| crystal | system | method | shortest bond from adsorbate O to surface Ir [Å] | C-H bond length within the adsorbate [Å] | C-O bond length within the adsorbate [Å] |
|---|---|---|---|---|---|
| CH3O adsorbed on Ir(211) precovered with 1.6 hfac per nm² | 1.82 nm² cell, hfac: hexafluoroacetylacetonate | rev-vdW-DF2 | 2.08 | 1.10 | 1.44 |